Simulation summary

The neutral point defect V_N in TaNbCN in R3m (28-atom supercell, referenced to the pure elements) was studied in DFT-LDA, where its E_f equals 1.97 eV.
Within DFT (PBE), the neutral point defect Oᵢ in Ga₂AlAs₃ in Cm (30-atom supercell, referenced to the pure elements) (remark: doubtful: it includes the strain energy of another functional's geometry) is found to have an E_f of -1.21 eV.
Within PET-OMat-S (machine-learned potential), a neutral Ga vacancy in InGaAl2P4 in P3m1 (32-atom cell, from the pure elements) is found to have an E_f of 4.16 eV.
Within DFT (PBEsol), the neutral point defect Cl_Br in Cs₂ClBr in P4/mmm (32-atom supercell, referenced to the pure elements) is found to have an E_f of -0.22 eV.
Within vdW-DF-C09, the neutral point defect V_Te (site 1 of 8) in HfTiGe₂Te₈ in Cm (36-atom supercell, referenced to the pure elements) (remark: doubtful: it includes the strain energy of another functional's geometry) is found to have an E_f of 2.22 eV.
The neutral point defect V_Mg in MgAl₂TiO₆ in P3̄m1 (40-atom supercell, referenced to the pure elements) was studied in DFT (PBEsol), where its E_f equals 9.53 eV.
The neutral point defect V_Zr (next to 2 C and 4 N) in Zr₃CN₂ in P1̄ (24-atom supercell, referenced to the pure elements) was studied in r2SCAN meta-GGA (remark: doubtful: it includes the strain energy of another functional's geometry), where its E_f equals 4.77 eV.
Within rev-vdW-DF2, a neutral N vacancy (site 3 of 4) in TaMo2N3 in Pmm2 (24-atom cell, from the pure elements) (remark: doubtful: it includes the strain energy of another functional's geometry) is found to have an E_f of 1.78 eV.
Within DFT-LDA, the neutral point defect V_N in Hf₄Al₂CN in P3̄m1 (32-atom supercell, referenced to the pure elements) (remark: doubtful: it includes the strain energy of another functional's geometry) is found to have an E_f of 5.86 eV.
A neutral O vacancy (next to 1 Al and 1 Nb) in Ba2AlNbO6 in P4/mmm (30-atom cell, from the pure elements) was studied in MACE-MPA-0+D3(BJ) (machine-learned potential), where its E_f equals 4.99 eV.
A neutral Ge-on-W antisite in W2Ge3 in I4/mmm (25-atom cell, Ge-rich) was studied in PET-OMAD-S (machine-learned potential), where its E_f equals 1.50 eV.
Within r2SCAN meta-GGA, the neutral point defect Pt_Y in half-Heusler YPtBi (24-atom supercell, referenced to the pure elements) is found to have an E_f of 4.93 eV.
The neutral point defect Mgᵢ in Mg₂AsI in P3m1 (36-atom supercell, referenced to the pure elements) was studied in DFT-LDA (remark: doubtful: it includes the strain energy of another functional's geometry), where its E_f equals 2.14 eV.
The neutral point defect V_Co in RhCoAl₂ in P4/mmm (32-atom supercell, referenced to the pure elements) was studied in PET-OMat-S (machine-learned potential), where its E_f equals 1.18 eV.
Within DFT (PBEsol), a neutral Ba interstitial in rock-salt BaS in Fm-3m (32-atom cell, Ba-rich) (remark: doubtful: it includes the strain energy of another functional's geometry) is found to have an E_f of 2.95 eV.
The neutral point defect V_O (site 1 of 4) in HfZrO₄ in Pc (24-atom supercell, referenced to the pure elements) was studied in SevenNet-l3i5 (machine-learned potential), where its E_f equals 6.55 eV.
The neutral point defect Sn_Si (site 2 of 2) in SnGe₃Si₂N₈ in Pm (28-atom supercell, referenced to the pure elements) was studied in PBE+D3(BJ) (remark: doubtful: it includes the strain energy of another functional's geometry), where its E_f equals 4.40 eV.
The neutral point defect V_In (site 3 of 4) in In₄AlAs₂Sb₃ in Cm (30-atom supercell, referenced to the pure elements) was studied in DFT (PBE) (remark: doubtful: it includes the strain energy of another functional's geometry), where its E_f equals 1.17 eV.
The neutral point defect V_Cu (site 3 of 4) in AgCu₇O₄ in P2/m (24-atom supercell, referenced to the pure elements) was studied in PET-OMAD-S+D3(BJ) (machine-learned potential), where its E_f equals 0.23 eV.
Neutral antisite vanadium on the manganese sublattice in CsCl-type VMn (in the manganese-rich limit, using a cell of 32 atoms) was studied in DFT (PBEsol), where its E_f equals 1.30 eV.
Within r2SCAN meta-GGA, the neutral point defect V_Sb in ZnSnAsSb in R3m (28-atom supercell, referenced to the pure elements) is found to have an E_f of 1.47 eV.
The neutral point defect Cᵢ in TaC in P6₃mc (in the tantalum-rich limit, using a cell of 36 atoms) was studied in PET-MAD-S 1.6 (machine-learned potential), where its E_f equals 2.30 eV.
The neutral point defect Hᵢ in NaHF₂ in I4/mcm (32-atom supercell, referenced to the pure elements) was studied in PET-OMat-S (machine-learned potential), where its E_f equals 2.45 eV.
Within DFT (PBE), the neutral point defect V_N (site 1 of 3) in ZrTi₇N₄ in Amm2 (24-atom supercell, referenced to the pure elements) is found to have an E_f of 4.28 eV.
Within PW91, the neutral point defect V_Si (site 3 of 11) in GeSi₁₁ in P3m1 (in the silicon-rich limit, using a cell of 48 atoms) (remark: doubtful: it includes the strain energy of another functional's geometry) is found to have an E_f of 3.09 eV.
Within PET-OMat-S (machine-learned potential), the neutral point defect V_Si in 2H-SiC in P6₃mc (in the carbon-rich limit, using a cell of 36 atoms) is found to have an E_f of 7.10 eV.
Within r2SCAN+rVV10, the neutral point defect V_Ge (site 2 of 3) in Sn₂Ge₃Si₇ in P3m1 (36-atom supercell, referenced to the pure elements) (remark: doubtful: it includes the strain energy of another functional's geometry) is found to have an E_f of 3.74 eV.
The neutral point defect Seᵢ in Cu₂SeTe in Pmm2 (32-atom supercell, referenced to the pure elements) was studied in PBE+D3(BJ) (remark: doubtful), where its E_f equals 1.87 eV.
Within DFT-LDA, a neutral S vacancy (site 2 of 6) in Mg2CdZn3S6 in P3m1 (36-atom cell, from the pure elements) is found to have an E_f of 4.18 eV.
Within PET-OMAD-S (machine-learned potential), the neutral point defect V_Si (next to 2 Si, 4 Ti and 2 Zr) in ZrTi₃Si₈ in Amm2 (36-atom supercell, referenced to the pure elements) is found to have an E_f of 1.24 eV.
Within SevenNet-0 (machine-learned potential), the neutral point defect V_Ge (site 2 of 2) in 4H-Ge (-3% biaxial (0001) strain, 32-atom supercell, elemental reference states) is found to have an E_f of 0.95 eV.
The neutral point defect V_P (site 2 of 2) in Al₅P₂As₃ in R3m (40-atom supercell, referenced to the pure elements) was studied in DFT (PBEsol), where its E_f equals 3.85 eV.